[rev-vdW-DF2//r2SCAN+rVV10] clean (111) facet of Ir, aniline adsorbed, 1.02 nm² cell (remark: this method missed its lab check on desorption): molecular adsorption energy (negative if bound) = -2.41 eV
[r2SCAN ΔSCF on r2SCAN+rVV10 geometries] pristine monoclinic ZrO2(-111), surface Zr atom (bonded to 6 O, and to O of the adsorbate; 1.3 Å below the adsorbate-free surface's top heavy atom) beside intact adsorbed MeOH, coverage 0.75 per nm² (remark: its lab check passed, but had no case like this; its calibration, in a metal, may not carry over; less sure for a transition metal in a compound): Zr 3d5/2 core ionization energy (relative to the vacuum level of the surface with no adsorbate, calibrated using one experimental peak) = 186.79 eV
[BEEF-vdW on rescaled rev-vdW-DF2 geometries] Ta in place of one Co atom 0.1 Å below the Co/Si-terminated CoSi(100) surface (remark: the same calculation in rev-vdW-DF2 missed its lab check on pure metals): ΔE_seg (this site minus the equivalent site at 4.3 Å depth) = -0.99 eV
[HSE06 on r2SCAN+rVV10 geometries] a free-standing (010) film of 3 cation layers cut from polar orthorhombic (Pca21) Hf0.5Zr0.5O2, polar axis c, Hf and Zr in alternate planes, bare (remark: not checked against measurements; it may have no barrier to the lower form; only metastable; the k-mesh can miss a band edge): IP (surface with the higher vacuum level) = 8.03 eV, ionization potential (IP) at the face with the lower vacuum level = 7.92 eV, EA (higher-vacuum-level surface) = 3.31 eV, electron affinity (E_vac − E_C), lower-E_vac surface = 3.20 eV, calculated VBM–CBM gap (counting any surface states) = 4.72 eV